{"formula": "amorphous InGaZnO4", "case": "Zn atom (neighbours O at 1.95, 1.96 and 2.00 Å; H at 1.63 Å; nearest metal Ga at 2.95 Å; 1.63 Å from the defect) at an O vacancy holding two H (charge 0; as two H on metals; the missing O was bonded to 2 Ga and 1 Zn; nearest metals Ga at 1.9 Å, Zn at 2.1 Å, Ga at 2.5 Å, Ga at 3.1 Å and Zn at 3.4 Å)", "xc": "HSE06 on r2SCAN geometries", "remark": "such values missed their lab check; a learned potential made the glass", "⁶⁷Zn NQCC (C_Q) [MHz]": -14.0, "ηQ": 0.61}